Simulation summary

Within HSE06, Ag2Al3 [P-3m1] is found to have a density of states within about 0.4 eV of the Fermi level of 0.272 states/eV per atom.

BaTiP2S8 [P-3] was studied in r2SCANh+SOC, where its theoretical widest gap near the Fermi level equals 1.513 eV and its theoretical gap between filled and empty levels equals 1.513 eV.

Mg6AuBi2 [P-62m] was studied in PET-OMat-S (machine-learned potential), where its formation energy equals -0.30 eV per atom.

Measurements on ZnSe (F-43m) find a surface energy of 0.6 J/m² ((110) face, fracture energy, fracture experiments). A (11-20) slab of zinc selenide (ZnSe) [R3m] (6.0 Å film) was studied in LDA (remark: doubtful: it includes the strain energy of another functional's geometry), where its surface energy equals 0.51 J/m².